With HSE06, we obtain for a TaRhNiCu(100) slab (space group I-4m2) (7.6 Å film) a calculated electronic band gap of 0.00 eV.